Calculated properties

tetragonal Co4PdSi10 (I4/mmm) by MACE-MPA-0 (machine-learned potential) → volume 13.5 Å³/atom
Ba2TiRuO6 (P4/mmm), -1.5% biaxial strain in the (001) plane by PET-OMat-S (machine-learned potential) → volume 12.9 Å³/atom